Calculated properties

r²SCAN+rVV10 predicts that the band of the N-H stretch of NH bonded to two Si (9 modes per cell) on β-Si3N4(0001) with 6.0 Si-H and 6.0 NH per nm² (computational cell 1.5 nm² in area) has an average length of the bonds undergoing the stretching vibration of 1.013 angstrom and a bond-projected interatomic force constant in Cartesian coordinates of 41.6 eV/Å².
DFT-PBEsol gives the band of the symmetric Ge-H stretch of GeH3 bonded to Si (one mode per cell) at the reacting site after the step GeH4(g) → GeH3* + H* (at two neighbouring top atoms (bare Si and bare Si)) on otherwise H-passivated (111) surface of Si (computational cell 1.2 nm² in area) (remark: the product may have lower forms) an average length of the bonds undergoing the stretching vibration of 1.536 angstrom.
rev-vdW-DF2 predicts that the band of the O-H stretch of hydrogen-bonded OH bonded to Si (the higher in wavenumber of 2 such; one mode per cell) at the reacting site before the step O-H* + SiMe2(NMe2)2 → O-SiMe(NMe2)2* + CH4 on amorphous SiO2 with 4.1 OH per nm² (1.5 nm² cell) (remark: one small patch, and a learned potential made the glass) has an average length of the bonds undergoing the stretching vibration of 0.985 angstrom.
DFT-PBEsol gives the band of the O-H stretch of hydrogen-bonded OH bonded to two Al and Hf (2 modes per cell) at the reacting site after the step O-H* + HfCl4 → O-HfCl3* + HCl on hydroxylated α-Al2O3(0001) surface with 15.3 bridging OH groups per nm² (computational cell 1.4 nm² in area) (remark: the product may have lower forms) an average length of the bonds undergoing the stretching vibration of 1.003 angstrom.
DFT-PBEsol predicts that the band of the O-H stretch of OH bonded to Ge (one mode per cell) at the reacting site after the step O-H* + Hf(NEtMe)4 → O-Hf(NEtMe)3* + HNEtMe on Ge(100)-(2×1), with one OH and one H on each dimer, and every OH on the same side of the row (1.3 nm² cell) (remark: the product may have lower forms) has an average length of the bonds undergoing the stretching vibration of 0.979 angstrom.
r²SCAN+rVV10 gives the band of the O-H stretch of OH bonded to two Sr (4 modes per cell) on hydroxylated tetragonal SrTiO3(001), SrO-ended, with 3.3 OH that bridge two Sr and 3.3 lattice OH per nm² (computational cell 1.2 nm² in area) (remark: the real surface's full reconstruction is left out) an average length of the bonds undergoing the stretching vibration of 0.959 angstrom and a bond-projected interatomic force constant in Cartesian coordinates of 51.3 eV/Å².
DFT-PBEsol gives the band of the antisymmetric N-H stretch of NH2 bonded to Al and Hf (one mode per cell) at the reacting site after the step N-H* + HfCl4 → N-HfCl3* + HCl on AlN(10-10) passivated with one NH2 group on every outermost Al and one H atom on every outermost N (computational cell 0.9 nm² in area) (remark: the product may have lower forms) an average length of the bonds undergoing the stretching vibration of 1.031 angstrom.
DFT-PBEsol predicts that the band of the less bonded N-H stretch of hydrogen-bonded NH2 bonded to Ga (3 modes per cell) on GaN(0001) with Ga on-top site coverages θ(NH2) = 0.75 and θ(NH3) = 0.25 (computational cell 1.0 nm² in area) (remark: the slab has an unscreened polarization field) has an average length of the bonds undergoing the stretching vibration of 1.029 angstrom.
DFT-PBEsol predicts that the band of the O-H stretch of hydrogen-bonded OH bonded to two Hf (2 modes per cell) at the reacting site before the step OH* + EtSH → SEt* + H2O on (-111) facet of monoclinic HfO2 hydroxylated to 2.3 terminal and 2.3 bridging OH sites per nm² (computational cell 1.3 nm² in area) has an average length of the bonds undergoing the stretching vibration of 1.030 angstrom.
DFT-PBEsol gives the band of the symmetric C-H stretch of CH3 bonded to three Ru (one mode per cell) at the reacting site before the step Me* + H* → CH4 (earlier: CH4 dissociates at a bond to H) on bare Ru(0001) (1.0 nm² cell) an average length of the bonds undergoing the stretching vibration of 1.141 angstrom.